DFT results

ordered Ta0.5Nb0.5B in Amm2 by DFT-PBEsol → lowest optical-branch frequency at the BZ center (negative for an imaginary mode) 203.9 cm-1
LaYGeI2 in R3m by PBE+D3(BJ) → lowest optical-branch frequency at the BZ center (negative for an imaginary mode) 56.46 cm-1